First-principles data

Formula; Space group; Case; Theory; Remark; Result
Ti8Pt; I4/mmm; -; SevenNet-0 (machine-learned potential); doubtful: it relaxed to a cell whose proportions differ from the given one's by over 8%; bulk modulus K 124 GPa
La₈P₄Se₂S; C2/m; -; DFT-r2SCAN; -; "lattice parameter a 12.04 Å; b-axis lattice constant 12.07 Å; cell parameter along the c axis 8.529 Å; density 5.390 g/cm3; mean nearest-neighbour distance 2.982 Å; interaxial angle β in the conventional cell 134.9 deg"
VMgO₃; Cmcm; (010) in-plane biaxial strain of -1%; OFR2; -; net magnetic moment μ 0.20 μB/atom
Tl2Ga2S3Se; R3m; -; r2SCAN+D3(BJ); -; average volume per atom 25.3 A^3/atom